rutile SnO2, Cd_Sn center, charge -2, atom: Sn with 6 O at 1.99 to 2.09 Å, 3.2 Å from the defect by PBEsol ΔSCF on r²SCAN geometries (remark: such values missed their lab check, which had only other elements) → Sn 3d binding energy shift with respect to the pristine bulk -0.97 eV
diamond cubic Si in Fd-3m, no. 227, V_Si–Sn_Si complex, charge -2, atom: Sn with 6 Si at 2.81 Å, part of the defect by PBEsol ΔSCF on r²SCAN geometries (remark: such values missed their lab check, which had only other elements; one k-point can split like atoms by about 0.3 eV) → Sn 3d BE shift referenced to the tin-on-silicon defect with charge 0 -0.47 eV